First-principles data

We ran WC on HP-clinoenstatite MgSiO<sub>3</sub> (+2% equibiaxial strain in (100)) and found that its electron band mass is 0.41 m_0.

We ran MACE-MPA-0 (machine-learned potential) on MoV<sub>2</sub>C [Cmcm, no. 63] and found that its volume per atom is 11 Å^3/atom.

We ran rSCAN on RbFeGaF<sub>6</sub> [P312, no. 149] (sheared by +1.2% between the [0001] and [1-100] axes) and found that its net magnetic moment μ is 0.4 μB/atom.

When ZnGeS₃ [R-3] is calculated with revTPSS, the electron band mass is 0.17 m_0.

When ordered Hf<sub>0.5</sub>Zr<sub>0.5</sub>Ni<sub>2</sub> [P-3m1, no. 164] is calculated with rev-vdW-DF2, the computed energy band gap is 0.0 eV.

We ran TM on ordered SrAuAs<sub>0.5</sub>Sb<sub>0.5</sub> [P-6m2, no. 187] (remark: doubtful: it includes the strain energy of another functional's geometry) and found that its formation energy from the elements is -0.9 eV/atom.

When Mg3SnSi2O8 [C2/m] (+2% biaxial strain in the (100) plane, other dimensions held) is calculated with HSE06, the computed energy band gap is 3.3 eV.

We ran OFR2 on LaHgPb [P63mc] and found that its volume per atom is 28 Å^3/atom.

We ran PBEsol on Rb2Pt3S4 [Fmmm] (-2% biaxial strain in the (001) plane) and found that its strain energy E<sub>s</sub> is 5.982 meV per atom and its avg. in-plane stress (+ = tension) is -1.906 GPa.

When Ag<sub>6</sub>AsPS<sub>6</sub> [R3, no. 146] (external pressure of 0.5 GPa) is calculated with PBEsol, the computed energy band gap is 0.8 eV.

When BaCdSeTe [R3m] is calculated with HSE06, the computed energy band gap is 1.9 eV.

When AgVF6 [R-3] is calculated with PBEsol, the elastic tensor component C<sub>33</sub> is 28.10 GPa, the elastic tensor component C<sub>44</sub> is 14.43 GPa, the Poisson's ratio ν<sub>H</sub> in the Hill approximation is 0.240, the speed of sound (longitudinal, polycrystalline) is 2.414 km s⁻¹, the aggregate shear-wave velocity V<sub>S</sub> is 1.411 km s⁻¹ and the Debye temperature from elastic wave velocities is 192.4 K.

When ordered Ge<sub>1.5</sub>Si<sub>1.5</sub>N<sub>4</sub> [R3, no. 146] (under uniaxial strain of -3% in the [0001] direction) is calculated with HSE06, the volume per atom is 10 Å^3/atom.

When Fe<sub>2</sub>S<sub>3</sub> [P2<sub>1</sub>/m, no. 11] is calculated with PET-OMat-S (machine-learned potential) (remark: without LO-TO splitting), the highest optical phonon frequency at Γ is 365 cm⁻¹.

When Lu<sub>9</sub>Al<sub>3</sub>SO<sub>2</sub> [P-3m1, no. 164] is calculated with PBEsol, the formation energy from the elements is -1.1 eV/atom.

When PtAu2Ag4 [Cmmm] is calculated with PBEsol (remark: doubtful), the lattice parameter b is 19.96 Å.

We ran PBEsol on Mn6GaGe [P4/mmm] and found that its net magnetic moment μ is 0.3 μB/atom.

When C<sub>4</sub>H<sub>7</sub>N<sub>3</sub>Te<sub>2</sub> [P2<sub>1</sub>/c, no. 14] is calculated with rVV10, the formation energy from the elements is 0.1 eV/atom.

When La<sub>5</sub>As<sub>4</sub>Bi [R-3m, no. 166] is calculated with SevenNet-l3i5 (machine-learned potential) (remark: without LO-TO splitting), the highest optical phonon frequency at Γ is 165 cm⁻¹.

We ran CAM-B3LYP on Bi2SnGeSb2Te8 [Pm] and found that its computed energy band gap is 2.7 eV.

We ran PBEsol on Mg<sub>3</sub>LuSc<sub>2</sub>N<sub>3</sub>O<sub>3</sub> [C2/m, no. 12] and found that its computed minimum direct band gap is 0.659 eV.

We ran PET-OMAD-S (machine-learned potential) on VW<sub>4</sub>Ge<sub>3</sub> [I4/mcm, no. 140] and found that its lowest optical phonon frequency at Γ (imaginary shown as negative) is 79.33 cm⁻¹.

We ran rVV10 on SnSe [P2<sub>1</sub>/m, no. 11] (under uniaxial strain of -1% in the [100] direction) and found that its strain energy E<sub>s</sub> is 0.200 meV per atom and its uniaxial tensile stress (negative in compression) is -0.252 GPa.

We ran LDA on Te<sub>2</sub>Se [P6<sub>3</sub>mc, no. 186] (under uniaxial strain of +3% in the [0001] direction) and found that its electron band mass is 0.10 m_0.

When Cr<sub>3</sub>MnSe<sub>8</sub> [R-3m, no. 166] is calculated with rev-vdW-DF2, the net magnetic moment μ is 0.8 μB/atom.

When CsPbBr<sub>3</sub> [I4/mcm, no. 140] is calculated with PBE0-1/3 (remark: doubtful: it includes the strain energy of another functional's geometry), the energy per atom referenced to the Pnma structure is 1.67 meV per atom.

We ran LDA (VWN) on TiCuNiGa [F-43m, no. 216] and found that its DOS near E<sub>F</sub> (about ±0.2 eV) is 0.472 states/eV per atom and its average Fermi velocity is 3.218 10⁵ m/s.

We ran optB88-vdW on Ta<sub>3</sub>PdPt<sub>2</sub> [P4/mmm, no. 123] and found that its DOS near E<sub>F</sub> (about ±0.2 eV) is 0.663 states/eV per atom.

When Sr<sub>2</sub>VS<sub>4</sub> [I4/mmm, no. 139] is calculated with PBEsol+DMFT, the long-time d-shell moment in the paramagnet (maximum over sites) is 0.775 Bohr magnetons, the largest instantaneous d-shell magnetic moment is 1.873 Bohr magnetons and the mass enhancement m*/m is 1.754.

We ran EAM (force field) on Co<sub>2</sub>Ni<sub>3</sub>Pt<sub>5</sub>Cu<sub>6</sub> [P1, no. 1] (ordered, space group P1, 47% unlike pairs) and found that its energy measured from that of the P1 ordering with an unlike-pair fraction of 59% is 27.48 meV per atom.

When C<sub>4</sub>H<sub>6</sub>N<sub>2</sub>S<sub>2</sub>Sn [Pmmn, no. 59] is calculated with HISS, the computed energy band gap is 5.5 eV.

We ran PBEsol on ScInGaAlSe<sub>6</sub> [R3, no. 146] and found that its elastic tensor component C<sub>13</sub> is 19.97 GPa, its elastic tensor component C<sub>33</sub> is 65.05 GPa, its elastic tensor component C<sub>44</sub> is 8.42 GPa, its Poisson's ratio ν<sub>H</sub> in the Hill approximation is 0.337, its speed of sound (longitudinal, polycrystalline) is 3.397 km s⁻¹ and its aggregate shear-wave velocity V<sub>S</sub> is 1.685 km s⁻¹.